Calculated properties

When the Zr-S complex formed by replacing two Cu atoms with one Zr and one S in Cu (#225) (periodic simulation cell of 108 sites) is calculated with DFT-r2SCAN (remark: not checked against measurements; only an order of magnitude, with no vibrational entropy), the base-10 logarithm of the mass-action constant for pair formation at 100 °C (dilute solution, concentrations per host atom) is 7.8 and the base-10 logarithm of the mass-action constant for pair formation at 400 °C (dilute solution, concentrations per host atom) is 4.8.